Calculations on interstitial Ni at the Ga core of the 60° perfect dislocation in gallium arsenide (GaAs) in F-43m (Burgers vector 1/2⟨110⟩, line along ⟨110⟩, glide plane (111), core structure: glide set, with a 5/7 ring and a single period, one defect per 16.0 Å of line) with r2SCAN (remark: not checked against measurements) yield an ε(+1/0) − E$_{VBM}$ in the bulk of 0.17 eV.
With r2SCAN, we obtain for nickel interstitial at an a-type edge dislocation threading along [0001] in silicon carbide (SiC) in P6$_{3}$mc (4H polytype, Burgers vector 1/3⟨11-20⟩, line along [0001], glide plane (1-100), lowest core structure found, one defect per 10.1 Å of line) (remark: not checked against measurements) a (0/-1) transition level above the bulk valence band maximum for the defect at the dislocation core of 1.29 eV and an ε(+1/0) − E$_{VBM}$ in the bulk of 0.23 eV.